Simulation summary

DFT-r2SCAN gives In6AlGaS8 (Amm2) (+2.4% biaxial strain in the (010) plane) a lattice parameter a of 11.49 angstrom, a cell parameter along the b axis of 11.40 angstrom, a c lattice constant of 6.440 angstrom, a volumetric mass density of 4.099 g cm⁻³, a mean distance to the closest neighbouring atom of 2.479 angstrom and a shortest Ga nearest-neighbour distance of 2.290 angstrom.

GLLB-SC predicts that InAlSe₂ (Cm) (+2% uniaxial strain along [100]) (remark: doubtful) has an electron effective mass of 0.33 m0.

GFN1-xTB (tight binding) gives Co₂NiSi₆ (I4/mmm) an average volume per atom of 14 Å³ per atom.

HSE06@PBE predicts that Pb2Sn4SSe5 (Cm) (-1% uniaxial strain along [001]) (remark: doubtful: the step to a band edge, which was taken from another method's bands, may not hold here) has a calculated smallest valence-to-conduction band gap at the same k-point of 0.271 eV.